DFT results

| crystal | symmetry | case | theory | remark | result |
|---|---|---|---|---|---|
| 3C-SiC | F-43m | Cu on Si's site, neutral, 3 unpaired electrons, 1e20 defects/cm³ | HSE06 (partly with r²SCAN force constants) + T-matrix and Boltzmann transport | the same calculation in r2SCAN missed its lab check; leaves out scattering by the defect's spin or reorientation; may not be converged in the phonon mesh; from a small supercell, whose images affect the defect strongly | lattice thermal conductivity at 300 K (with only the defect's mass change) 305 W/(m K); lattice thermal conductivity at 300 K (with only the defect's force-constant change) 315 W/(m K) |
| β-Ga2O3 | C2/m | Be on Ga's site, tetrahedral Ga site, charge -1, no free-carrier scattering, 1e20 defects/cm³, averaged over directions | PBEsol (partly with r²SCAN force constants) + T-matrix and Boltzmann transport | the same calculation in r2SCAN missed its lab check on dopants that give free carriers; the defect's scattering is probably a little low; the change in the bonds probably reaches beyond the atoms calculated | lattice thermal conductivity at 300 K (with only the defect's force-constant change) 15.8 W/(m K) |
| wurtzite BeO | P63mc | Zn on Be's site, neutral, 1e20 defects/cm³, averaged over directions | HSE06 (partly with r²SCAN force constants) + T-matrix and Boltzmann transport | the same calculation in r2SCAN missed its lab check | lattice thermal conductivity at 300 K (free paths limited by boundaries to 20 nm) 46.1 W/(m K); lattice thermal conductivity at 300 K (free paths limited by boundaries to 100 nm) 99.5 W/(m K); lattice thermal conductivity at 300 K (free paths limited by boundaries to 1000 nm) 149 W/(m K) |
| bixbyite In2O3 | Ia-3 | calcium replacing indium (Ca_In), In position of site symmetry C2, defect charge -1, defect density 1E20/cm³, electron-phonon scattering not included | HSE06 (partly with r²SCAN force constants) + T-matrix and Boltzmann transport | the same calculation in r2SCAN missed its lab check on dopants that give free carriers; the defect's scattering is probably a little low | lattice thermal conductivity at 300 K (free paths limited by boundaries to 20 nm) 3.66 W/(m K); lattice thermal conductivity at 300 K (free paths limited by boundaries to 100 nm) 6.01 W/(m K); lattice thermal conductivity at 300 K (free paths limited by boundaries to 1000 nm) 9.93 W/(m K) |